Simulation summary

SrPt4Ag intermetallic (space group #216) / optB88-vdW / heat of formation -0.53 eV per atom
Mg4GaSn intermetallic (space group #123) / DFT-PBEsol / heat of formation -0.14 eV per atom
Fr5CuO2Se (space group #123) / r²SCAN+D3(BJ)-ATM / heat of formation -1.12 eV per atom
Ca2PtZn intermetallic (space group #38) / DFT-HSE06 / heat of formation -0.66 eV per atom
CdGe2Cl6 (space group #12) / DFT (LDA) / heat of formation -1.04 eV per atom
Cu2Ga4As2SeS3 (space group C2) / PET-MAD-S 1.6 (machine-learned potential) / heat of formation -0.58 eV per atom
NbRhNi4 intermetallic (space group #216) / DFT-HSE06 / heat of formation -0.15 eV per atom
Ba2SrNa intermetallic (space group #99) / vdW-DF3-opt1 / heat of formation 0.03 eV per atom
PbCdSn2Te2Se2 (space group Pmmm) / mBEEF / heat of formation -0.32 eV per atom
Ni2CoGa intermetallic (space group #216) / DFT-r2SCAN / heat of formation -0.16 eV per atom
Hf2TiRu3Al6 intermetallic (space group #44) / DFT-PBEsol / heat of formation -0.51 eV per atom
HfMnCoRh intermetallic (space group #216) / PET-OMat-S (machine-learned potential) / heat of formation -0.42 eV per atom